Computed values

adsorbate-free Al(111), surface Al atom (bonded to 6 Al, and to N of the adsorbate; 0.7 Å above the adsorbate-free surface's top heavy atom) beside intact adsorbed SiMe2(NMe2)2, at a coverage of 0.91/nm² | r2SCAN ΔSCF on r2SCAN+rVV10 geometries (remark: its lab check passed, but had no case like this) | EB(Al 2p3/2) (EF = 0, calibrated to one experimental line) 73.13 eV | Al 2p3/2 CLS relative to the substrate component 0.48 eV | initial-state component of the Al 2p3/2 binding energy shift with respect to the substrate line 0.56 eV | final-state contribution to the Al 2p3/2 core-level shift relative to the substrate peak -0.08 eV
tantalum trialuminide (I4/mmm, No. 139), D0₂₂, ideal shear in the (110)[1-10] system, relaxed (other stresses zero) | PBEsol (remark: not checked against measurements; in r2SCAN an instability sets in before the peak) | critical engineering shear strain at the stress peak 17.5 %